We ran r2SCAN+rVV10 on monoclinic SrMgSn₂Cl₈ (space group P2/m) and found that its theoretical bandgap is 3.23 eV.
We ran HSE06 hybrid DFT on triclinic Mn₂(CO₃)₃ (space group P1) and found that its theoretical bandgap is 2.34 eV.
When orthorhombic P₂S₃ (space group Pmn2₁) is calculated with r2SCAN+rVV10, the theoretical bandgap is 2.47 eV.
We ran HSE06 hybrid DFT on monoclinic Zn₂MnPd₂O₈ (space group C2/m) and found that its theoretical bandgap is 2.62 eV.
We ran HSE06 hybrid DFT on orthorhombic GdY₂SbO₇ (space group Cmcm) and found that its theoretical bandgap is 4.88 eV. Experiment gives GdY2SbO7 (pyrochlore, Fd-3m) an optical gap of 2.44 eV.
We ran HSE06 hybrid DFT on orthorhombic NaCaVO₄ (space group Cmcm) and found that its theoretical bandgap is 5.38 eV.
We ran HSE06 hybrid DFT on monoclinic (C₃H₅ON₂)(NO₃) (space group Cc) and found that its theoretical bandgap is 5.23 eV.
We ran r2SCAN+rVV10 on triclinic CuOs₂F₁₂ (space group P1̄) and found that its theoretical bandgap is 0.96 eV.
We ran HSE06 hybrid DFT on tetragonal Rb₃Na₂I₃Cl₂ (space group I4/mmm) and found that its theoretical bandgap is 4.74 eV.
We ran HSE06 hybrid DFT on tetragonal LaRuGeN (space group P4/nmm) and found that its theoretical bandgap is 0.00 eV.
We ran HSE06 hybrid DFT on monoclinic SrBiO₃ (space group C2/m) and found that its theoretical bandgap is 1.06 eV.
When Na2FeGeCl6 (space group P1) is calculated with HSE06 hybrid DFT, the theoretical bandgap is 3.68 eV.
When Ni6(P3O10)(P2O7)2 (space group P21/m) is calculated with HSE06 hybrid DFT, the theoretical bandgap is 0.00 eV.
When orthorhombic CsTiI₂Cl (space group Cmcm) is calculated with HSE06 hybrid DFT, the theoretical bandgap is 2.66 eV.
We ran HSE06 hybrid DFT on trigonal CsNaPbF₆ (space group P312) and found that its theoretical bandgap is 5.76 eV.
We ran HSE06 hybrid DFT on PuH2Cl6 (space group C2/c) and found that its theoretical bandgap is 2.35 eV.
We ran r2SCAN meta-GGA on monoclinic Pb₃Bi₂O₈ (space group C2/m) and found that its theoretical bandgap is 1.67 eV.
When monoclinic KTl₃V₂Cl₉ (space group C2/m) is calculated with HSE06 hybrid DFT, the theoretical bandgap is 0.34 eV.
We ran HSE06 hybrid DFT on BiIn3Te4 (space group I4/mmm) and found that its theoretical bandgap is 0.00 eV.
When orthorhombic TiPtSi (space group Pnma) is calculated with HSE06 hybrid DFT, the theoretical bandgap is 0.00 eV.
When BiAsS3 (space group Pnma) is calculated with HSE06 hybrid DFT, the theoretical bandgap is 1.18 eV.
When C11H19NO8 (space group P21) is calculated with HSE06 hybrid DFT, the theoretical bandgap is 4.72 eV.
When tetragonal KNaIn₂Br₈ (space group I4̄m2) is calculated with HSE06 hybrid DFT, the theoretical bandgap is 4.01 eV.
When orthorhombic Rb₄Al₂S₅ (space group Pna2₁) is calculated with HSE06 hybrid DFT, the theoretical bandgap is 4.26 eV.